According to PBEsol ΔSCF on r2SCAN+rVV10 geometries, a surface Hf atom (bonded to 5 O; 1.9 Å below the surface's top heavy atom; one of 3 alike) of bare a-HfO₂ (remark: its lab check passed, but had no case like this; one small patch, and a learned potential made the glass; less sure for a transition metal in a compound) has a Hf 4f7/2 relative binding energy (substrate line set to zero) of 0.18 eV.